DFT results

Mg6IrPd2 (space group P-3m1), (10-10) surface, d_slab = 7.9 Å / HSE06 hybrid DFT (remark: doubtful) / electronic DOS in a window of about ±0.2 eV centered on the Fermi energy 0.333 states/eV per atom
geikielite (MgTiO3) (space group R-3), (10-11) surface, 4.2 Å film / HSE06 hybrid DFT / γ_surf 1.15 J/m²
Ba5Al5P (space group P-6m2), neutral P vacancy, calculated in a cell of 44 atoms / r2SCAN meta-GGA / average outward displacement of the defect's nearest neighbors 0.259 Å / maximum atomic displacement in the host lattice 0.409 Å
NiAs-type ScTe, W at the Sc position, 1-in-24 replacement / r2SCAN meta-GGA / electronic DOS in a window of about ±0.4 eV centered on the Fermi energy 0.754 states/eV per atom
Ag2B2SSe3 (space group P1) / TPSS / threshold energy for strong absorption (10 per micrometer) 2.666 eV / spectral reflectance at 589 nm 29.88 % / real part of the complex refractive index at 589 nm 3.411 / imaginary refractive index (589 nm) 0.030 / real part of the complex refractive index at 193 nm 2.159 / imaginary refractive index (193 nm) 1.926
Li2O (space group P4_2/mnm), (101) surface, d_slab = 12.4 Å / DFT-LDA / calculated minimum direct energy gap 2.971 eV
CaHfGeO5 (space group C2/c), N substituting for O (site 1 of 3), 1 in 20 / r²SCAN+rVV10 / energy of substitution 5.69 eV
FrRbMnF6 (space group F-43m), (110) surface, d_slab = 12.5 Å / r2SCAN meta-GGA / γ_surf 0.15 J/m²
ZrSSe (space group Pnma), (010) surface, d_slab = 5.8 Å / HSE06 hybrid DFT / average nearest-neighbor distance 2.560 Å / slab thickness between the outermost nuclei 4.522 Å / smallest interatomic separation 2.499 Å
WRh2 (space group Fmmm) / PET-MAD-S 1.6 (machine-learned potential) / cell volume per atom 14.4 Å³ per atom
SrRu2BGe2 (space group P4/mmm) / HSE06 hybrid DFT / electronic DOS in a window of about ±0.4 eV centered on the Fermi energy 0.269 states/eV per atom
Ni2AgAl3 (space group P4/mmm) / r2SCAN meta-GGA / formation enthalpy -0.46 eV atom⁻¹